{"compound": "H-decorated •Si≡Si_3 center in the near-interface region of a HfSiO4/Si(001) stack", "system": "0.6 Å inside the Si from interface 2, where its bottom (001) surface meets HfSiO4", "method": "hybrid DFT (HSE06)", "remark": "one site in one model; a lower structure may be missing; this method missed its lab check", "energy released on binding a free H atom, with the defect in charge state 0 both before and after [eV]": 3.45, "binding energy referenced to a single H atom in vacuum (p-type limit with E_F at the Si VBM, positive for exothermic binding) [eV]": 3.36, "E_b vs. free H atom (E_F at Si midgap, positive if bound) [eV]": 3.45, "binding energy relative to an isolated H atom with the Fermi level at the Si conduction band minimum (positive = bound) [eV]": 3.18}
{"compound": "substitutional Ge on an Ga site with added H near the amorphous HfO2/amorphous InGaZnO4 interface", "system": "z = 2.9 Å into amorphous InGaZnO4, with z = 0 at interface 1", "method": "HISS", "remark": "one site in one model; not checked against measurements", "energy released on binding a free H atom, with the Fermi level at the valence-band maximum of amorphous InGaZnO4 [eV]": 5.95, "binding energy with respect to atomic H (positive = exothermic binding) at E_F = E_V + E_g/2 of amorphous InGaZnO4 [eV]": 4.17}
{"compound": "nitrogen on oxygen's site with extra hydrogen near the interface of amorphous SiO2 on amorphous InGaZnO4, model 2", "system": "z = 6.4 Å into amorphous InGaZnO4, with z = 0 at interface 1", "method": "DFT (r2SCAN)", "remark": "one site in one model; includes a wider rearrangement of the stack; an unsure charge correction; the defect moves or rebonds away from this site; its depth differs with its charge; not checked against measurements", "energy released on binding a free H atom, with the defect in charge state +4 both before and after [eV]": 2.86}
{"compound": "N on O's site with added H near the interface of amorphous Al2O3 on ZnO(11-20)", "system": "2.3 Å into the ZnO from interface 1", "method": "hybrid DFT (HSE06)", "remark": "one site in one model; the passivant doesn't stay bonded at the defect; not checked against measurements", "energy released on binding a free H atom, with the defect in charge state +3 both before and after [eV]": 3.57, "energy released on binding a free H atom, with the defect in charge state +1 both before and after [eV]": 4.20}